First-principles data

[RPBE//rev-vdW-DF2] the reaction Ru(PhEt)(chd)* → Ru(cyclo[C(CH2CH2)CHCHCHCHCH])(chd)* + H* on Ru(10-15) precovered with 5.9 CO per nm², 1.69 nm² cell, PhEt: ethylbenzene, chd: 1,3-cyclohexadiene: energy of the transition state relative to the gas-phase reactant = 1.63 eV, energy of the transition state less that on the clean surface, both relative to the gas = 3.42 eV
[r2SCAN+rVV10//rev-vdW-DF2] decomposition of surface-bound MoO2Cl2 to surface-bound MoOCl2 and O on Mo(321) with 7.2 coadsorbed CH3 per nm², slab area 1.11 × 10⁻¹⁴ cm² per cell (remark: the same calculation in rev-vdW-DF2 missed its lab check on clean surfaces' barriers; the saddle has no imaginary mode on a rigid slab; the layer rearranges into a higher form than its reference, and a lower one may exist; the search may have missed a lower arrangement of the layer): energy of the transition state relative to the gas-phase reactant = -3.76 eV, energy of the transition state less that on the clean surface, both relative to the gas = 2.81 eV